Simulation summary

At the SevenNet-0 (machine-learned potential) level, Ta6AuSb (space group Pm-3) (remark: doubtful: the cell and its end members may not have kept one structure) shows an energy of mixing from Ta3Sb and Ta3Au in the Pm-3n structure of -8.712 meV/atom.